DFT results

With r²SCAN, we obtain for V6AlSn (space group Pm-3) a magnetization M of 0.3 μ_B/atom.
With PBEsol+SOC, we obtain for U2PN2 (space group I4/mmm) (remark: doubtful) a magnetization M of 0.3 μ_B/atom.
With PBE+U, we obtain for V3InGa2O9 (space group P21) a magnetization M of 0.4 μ_B/atom.
With r²SCAN, we obtain for Pt5Ni7 (space group Pmmm) a magnetization M of 0.7 μ_B/atom.